Calculated properties

NiAl (No. 221), random substitution of aluminum by silicon, Al-site fraction 24%, overall site fraction 11.8/100
functional: PBEsol
Fermi-level DOS per atom: 0.33 states/(eV atom)